First-principles data

With r2SCAN, we obtain for Mg2Li2P3O9N [P213] a heat of formation of -2.52 eV/atom. Calculations on Bi4PtNi [P2/m] with r2SCAN+rVV10 yield a heat of formation of -0.09 eV/atom. With r2SCAN+rVV10, we obtain for the random-alloy phase of Sn0.952W0.048S2 [P-3m1] a heat of formation of -0.51 eV/atom. With r2SCAN+rVV10, we obtain for RbTlZrS3 [P21/m] a heat of formation of -1.46 eV/atom. Calculations on InN with r2SCAN yield a heat of formation of -0.10 eV/atom. Experimentally, it has a formation enthalpy of -4.8 kcal/mol (298 K). Calculations on the random-alloy phase of Nb0.75W0.25S2 [R3m] with r2SCAN+rVV10 (remark: The cell didn't keep the structure that is given, since the atoms of one kind of site moved 0.49 Å together, its atoms lie 0.40 Å (rms) from their sites and it was strained by 18%, so its values are those of a distorted form) yield a heat of formation of -1.14 eV/atom. With r2SCAN+rVV10, we obtain for CeNCl [R-3m] a heat of formation of -2.16 eV/atom. Calculations on the random-alloy phase of Mn0.25Ga0.75Pd2 [Pnma] with r2SCAN yield a heat of formation of -0.58 eV/atom.